[transition-state theory on r²SCAN+rVV10] isolated Pd adatom on the fully condensed, siloxane-capped α-quartz SiO2(0001) surface (remark: this method missed its lab check on barriers; only a scale, as the barrier is under 3 kT): single-path hopping rate in the most favourable direction at 25 °C = 2.8e+11 s⁻¹, single-path hopping rate in the most favourable direction at 100 °C = 3.7e+11 s⁻¹, single-path hopping rate in the most favourable direction at 250 °C = 5e+11 s⁻¹, single-path hopping rate in the most favourable direction at 400 °C = 6e+11 s⁻¹